{"compound": "NdPdAg4As2", "space_group": "P21/m", "system": "ISPIN = 1", "method": "r2SCAN meta-GGA", "V/N [Å^3/atom]": 19.2}